{"formula": "one Ne atom on free-standing monolayer h-BN with a six-atom hole (one ring) whose 6 rim atoms each carry one H", "xc": "HSE06-D3(BJ) on r2SCAN+rVV10 geometries", "remark": "r2SCAN+rVV10 missed its lab check on the few such cases measured", "adsorption energy (in its physisorption well, negative if bound) [eV]": -0.025}
{"formula": "one H2O molecule on free-standing monolayer h-BN with a triangular nine-atom hole (six B and three N) whose 9 rim atoms each carry one H", "xc": "rev-vdW-DF2 on r2SCAN+rVV10 geometries", "remark": "r2SCAN+rVV10 missed its lab check on the few such cases measured", "adsorption energy (in its physisorption well on the way in, negative if bound) [eV]": -0.480, "energy relative to the free gas (in its well within the opening) [eV]": -0.49, "adsorption energy (in its physisorption well on the way out, negative if bound) [eV]": -0.400}
{"formula": "AlMe2Cl adsorbed on W(110), with half a layer of O in threefold hollows (2×1)", "case": "molecular adsorption, coverage 0.88 nm⁻²", "xc": "rev-vdW-DF2", "remark": "not checked against measurements; at best metastable, as a reacted form is lower in r2SCAN+rVV10", "adsorption energy (against half a free [AlMe2Cl]2 molecule) [eV]": -1.01}
{"formula": "AlCl3 on AlN(0001), top Al atoms three-quarters NH2-terminated and one-quarter NH3-terminated", "case": "molecular adsorption, coverage 1.00 nm⁻²", "xc": "r2SCAN+rVV10", "remark": "not checked against measurements; the slab has an unscreened polarization field", "adsorption energy (against half a free Al2Cl6 molecule) [eV]": -1.81}
{"formula": "BH3 adsorbed on Ru(0001), with a quarter layer of O in hcp hollows (2×2)", "case": "coverage 0.99 per nm², intact", "xc": "vdW-DF2", "remark": "not checked against measurements; at best metastable, as a reacted form is lower in r2SCAN+rVV10", "adsorption energy (against half a free B2H6 molecule) [eV]": -0.36}
{"formula": "DMAC (AlMe2Cl) on bare Re(0001)", "case": "molecular adsorption, coverage 0.95 nm⁻²", "xc": "vdW-DF2", "remark": "the same calculation in r2SCAN+rVV10 missed its lab check; at best metastable, as a reacted form is lower in r2SCAN+rVV10", "adsorption energy (against half a free [AlMe2Cl]2 molecule) [eV]": -0.46}
{"formula": "AlCl3/m-HfO2(-111) (clean surface)", "case": "molecular adsorption, coverage 0.76 nm⁻²", "xc": "HSE06-D3//r2SCAN+rVV10", "remark": "not checked against measurements", "adsorption energy (against half a free Al2Cl6 molecule) [eV]": -3.08}
{"formula": "AlMe3 adsorbed on β-Si3N4(0001) with 6.0 OH and 6.0 NH per nm²", "case": "coverage 0.67 per nm², intact", "xc": "HSE06-D3//r2SCAN+rVV10", "remark": "not checked against measurements; the surface is metastable, as it has a lower form", "adsorption energy (against half a free Al2Me6 molecule) [eV]": -0.68}
{"formula": "H-covered GaN(0001)", "case": "reaction AlCH3(g) → AlCH3* (adsorption of a growth species), H on three top atoms in four, 1.05 nm² cell", "xc": "RPBE//r2SCAN+rVV10", "remark": "not checked against measurements", "adsorption energy (negative if bound) [eV]": -2.19}
{"formula": "F_ad on the (110) face of Mo", "case": "lowest-energy site at a coverage of 1.8 F/nm²", "xc": "RPBE on rescaled rev-vdW-DF2 geometries", "remark": "the same calculation in rev-vdW-DF2 missed its lab check on pure metals", "adsorption energy (F taken from gaseous HF minus ½ H2, negative if exothermic) [eV]": -1.01}
{"formula": "atomic P on the Al(111) surface", "case": "2.0 P atoms/nm², most stable site", "xc": "BEEF-vdW on rescaled rev-vdW-DF2 geometries", "remark": "the same calculation in rev-vdW-DF2 missed its lab check on pure metals", "adsorption energy (P taken from gaseous PH3 minus 3/2 H2, negative if exothermic) [eV]": -0.97}
{"formula": "single He atom on a freestanding h-BN monolayer with one B vacancy", "xc": "RPBE-D3(0) on r2SCAN+rVV10 geometries", "remark": "r2SCAN+rVV10 missed its lab check on the few such cases measured", "adsorption energy (in its physisorption well, negative if bound) [eV]": -0.029}